Formula; Space group; Case; Functional; Remark; Result
TlPSSe2; Immm; -; DFT-HSE06; -; theoretical lowest direct bandgap 2.154 eV
CuNaAsO4; I-4; -; PBEsol+SOC; -; "maximum atom-resolved spin moment 0.606 Bohr magnetons; largest magnitude of the atomic orbital moment μL 0.128 Bohr magnetons"
AgMgBaGe2; I-4m2; -; DFT-PBEsol; -; "resistivity–mean free path product in the basal plane 21.54 10⁻¹⁶ Ω m²; product of resistivity and electron mean free path along the c direction 23.01 10⁻¹⁶ Ω m²; Poisson's ratio from the Hill-averaged bulk and shear moduli 0.222; polycrystalline longitudinal sound velocity 4.263 km s⁻¹; shear sound speed (polycrystalline) 2.548 km s⁻¹; Debye temperature ΘD from the average sound velocity 295.8 K"
InRb2CsBr4; P2/m; -; DFT-r2SCAN; -; theoretical lowest direct bandgap 3.634 eV
RhPt5; C2/m; -; HSE03; -; V/N 15 A^3/atom
AuScO2; P6_3/mmc; +1% biaxial strain in the (0001) plane; LAK; -; theoretical lowest direct bandgap 2.550 eV
Sc3Se; Cmcm; -; WC; -; DOS within ~0.2 eV of EF 1.074 states/eV per atom
Ba2CrTaSO5; I4mm; -; AM05; not the ground state; magnetic moment 0.3 μ_B/atom
Rh2BaGeP; Fmm2; -; r2SCAN+SOC; -; theoretical band gap 0.0 eV
TiF; R-3m; -1% biaxial strain in the (0001) plane; HSE06+D3(BJ); -; "DOS within ~0.2 eV of EF 0.240 states/eV per atom; mean Fermi speed 1.525 10⁵ m/s; strain-induced change in total energy 2.501 meV/atom; average in-plane stress (tensile positive) -3.252 GPa"
FeSi-type manganese monosilicide; -; -; DFT-HSE06; doubtful; lowest ω_opt(Γ) (< 0 if imaginary) 153.8 cm^-1
AgAu2Y3; P4/mmm; -; PET-MAD-S 1.6 (machine-learned potential); -; "Hill shear modulus 29.63 GPa; modulus of elasticity (Hill average) 78.54 GPa; c11 113.5 GPa; c12 56.47 GPa; c13 56.10 GPa; c33 110.0 GPa"
SrNi2As2; P-3m1; -; DFT-PBEsol; -; "ρph(300 K) in the ab plane 14.42 uOhm cm; ρph(300 K) along c 28.69 uOhm cm; electron-phonon coupling constant λ 0.319; electronic mean free path at T = 300 K 7.918 nm"
AlAu2Pt; I-4m2; -; EAM (force field); -; V/N 16 A^3/atom
CaInCrF6; P312; -; DFT-r2SCAN; without LO-TO splitting; top zone-centre optical mode 507 cm^-1
InY2AlN4; I-4; -; DFT (LDA); -; V/N 15 A^3/atom
AlBNP; Pmm2; +1.2% uniaxial strain along [001]; DFT-r2SCAN; -; V/N 11 A^3/atom
Mg3Ir2; P-3m1; -; PET-OMat-S (machine-learned potential); -; heat of formation -0.2 eV/atom
Al2PtCu; Cmmm; -; HSEsol; -; lowest ω_opt(Γ) (< 0 if imaginary) 99.13 cm^-1
InAl2Ca2; Immm; on the lattice of Ca2Zn2In; rVV10; -; DOS within ~0.2 eV of EF 0.655 states/eV per atom
ZrVC; Cmmm; -; DFT-r2SCAN; -; heat of formation -0.6 eV/atom
PbFe; P6/mmm; -; DFT-r2SCAN; -; magnetic moment 1.4 μ_B/atom
Ba3S2Se; P-3m1; -; DFT-r2SCAN; -; "lowest ω_opt(Γ) (< 0 if imaginary) 62.27 cm^-1; mean κ_lat (T = 300 K) 4.320 W/m-K; basal-plane (⊥ c) lattice thermal conductivity at T = 300 K 4.158 W/m-K; lattice contribution to the c-axis thermal conductivity at 300 K 4.643 W/m-K; direction-averaged lattice contribution to the thermal conductivity at 300 K with every element isotopically pure 4.353 W/m-K"
ZrHfGe2O8; Cm; at 20 GPa; DFT-PBEsol; -; static dielectric constant ε0 11
PbCo2Fe; Fm-3m; -; DFT-r2SCAN; -; theoretical band gap 0.0 eV
TiFeIrZn; F-43m; -; DFT (LDA); -; "c12 200.0 GPa; c44 120.3 GPa; maximum atom-resolved spin moment 0.824 Bohr magnetons; Poisson's ratio from the Hill-averaged bulk and shear moduli 0.336; polycrystalline longitudinal sound velocity 5.455 km s⁻¹; shear sound speed (polycrystalline) 2.714 km s⁻¹"
NaLiCdTiO4; I-4; +3% biaxial strain in the (001) plane, other dimensions held; HSE06+BSE; -; "binding energy of the lowest Q = 0 exciton 0.763 eV; lowest dipole-allowed exciton energy 4.281 eV; BSE refractive index at 589 nm 1.986"
MnMo2S2Se4; P3m1; -; PBEsol+SOC; not the ground state; magnetic moment 0.2 μ_B/atom
ReVP2; P-3m1; -; HSEsol; -; theoretical band gap 0.0 eV
Y2MgSiN4; I-42m; -; DFT-PBEsol; -; static dielectric constant ε0 13
CrRbS2; R3m; +2% biaxial strain in the (10-10) plane; SevenNet-l3i5 (machine-learned potential); -; V/N 23 A^3/atom
Si3Ge4; R-3m; -; PET-OMAD-S (machine-learned potential); -; V/N 21 A^3/atom